We ran r2SCAN+rVV10 on a Si dangling bond (backed by three O) near the interface of SiO2 on Si0.5Ge0.5(001) strained to Si (3.6 Å into the amorphous SiO2 from interface 2, total charge 0, reaction: Si-H + H2O → Si-OH + H2) (remark: one path at one site in one model; an end point may not be fully relaxed; not checked against measurements) and found that its energy barrier from the initial state to the transition state is 1.50 eV.
We ran r2SCAN molecular dynamics on the recoil ejection of S from the surface of initially bare monoclinic HfO2(-111), then modified (O replaced by S: 0.8 per nm²) (kick along the outward normal to the S atom, which has 3 S-Hf bonds to the surface and is outermost, 1.31 nm² cell at 0 K, one trajectory after a recoil of 8.819 eV) and found that its sphere-integrated magnetic moment on the S after 91.91 fs is 0.92 Bohr magnetons.
We ran r2SCAN+rVV10 on the band of the symmetric Ru-C stretch of C bonded to O and Ru (one mode per cell) at the reacting site before the step O-Ru(C5H5)(CO)2* + H2O → O-Ru(OH)(CO)2* + CpH (earlier: RuCpEt(CO)2 binds at O-H and loses Et as C2H6) on (101)-oriented alpha-cristobalite SiO₂ with 4.9 Q3 Si-OH surface sites per nm² (supercell cross-section 1.6 nm²) and found that its bond length averaged over the stretching bonds is 1.868 Å and its longitudinal Cartesian force constant between the bonded atoms is 12.2 eV/Å².
We ran rev-vdW-DF2 on the band of the bend of OH bonded to Ga (the lower in wavenumber of 2 such; one mode per cell) at the reacting site before the step O-H* + SiMe3(NMe2) → O-SiMe3* + HNMe2 on amorphous InGaZnO₄ with a surface OH density of 6.9 nm⁻² (supercell cross-section 1.2 nm²) (remark: not checked against measurements; one small patch, and a learned potential made the glass) and found that its infrared band strength per cell for out-of-plane polarisation is 11 km/mol.